Calculated properties

Within r²SCAN, Sn4S5Te2Se (space group Cm, no. 8) is found to have a calculated band gap of 0.0 eV.
Within HSE06@PBE, a sheet of Sb4Te5Se (remark: doubtful) is found to have an electron affinity of 3.9 eV.
Within PBEsol, ZnCd3TeSSe2 (space group Cm, no. 8) is found to have an energy of mixing from Cd3ZnS2Se2 and Cd3ZnTe2Se2 in the Cmm2 structure of 10.57 meV/atom, a hole mass (harmonic mean over directions) of 0.146 m_e, a shear modulus (Hill average) of 17.37 GPa, a Young's modulus (Hill average) of 46.91 GPa and a highest zone-centre vibration of the computed cell of 281.8 cm⁻¹.
Within Stillinger-Weber (force field), the ZnSe(110) surface (8.1 Å film) is found to have a surface energy of 1.0 J/m². As measured, it has a surface energy of 0.6 J/m² ((110) face, fracture energy, fracture experiments).
The (001) surface of MnFe2Ni3 (space group P2/m) (18.2 Å film) was studied in PBE, where its calculated band gap equals 0.0 eV.
Within PBE, the ZnYAsO(100) surface (space group P4/nmm, no. 129) (5.9 Å film) is found to have a surface energy of 1.0 J/m².
Within PBEsol, Mn substituting for Re in W6Re (space group P-1) (1 in 4) is found to have a lattice constant a of 2.722 Å, a lattice constant b of 4.438 Å, a lattice constant c of 9.275 Å, a mean distance from the doped site to its 8 nearest neighbours of 2.705 Å and a change in volume per atom of -0.496 %.
ZrHfO4 (space group P2_1, no. 4) was studied in PBEsol, where its lattice constant a equals 5.026 Å, its lattice constant b equals 5.046 Å, its lattice constant c equals 5.232 Å, its density equals 8.352 g/cm³, its mean distance to the nearest neighbour equals 2.061 Å and its β of the conventional cell equals 90.00 °.
Within PBE+D3(BJ), an ultrathin sheet of Al2MgH8 (space group P-3m1, no. 164) (2 layers) is found to have a calculated smallest direct gap of 4.886 eV.
Within LDA, the hcp Cu(10-11) surface (space group P6_3/mmc, no. 194) (5.9 Å film) is found to have a density of states within about 0.2 eV of the Fermi level of 0.360 states/eV per atom.
Within PBE+SOC, an ultrathin sheet of Al2TeSe (space group R3m, no. 160) (3 layers) (remark: doubtful) is found to have an electron affinity of 3.7 eV.
The neutral point defect N_i in WC-type TaAs (36-atom cell, As-rich) was studied in rev-vdW-DF2 (remark: doubtful: it includes the strain energy of another functional's geometry), where its formation energy equals 0.2 eV.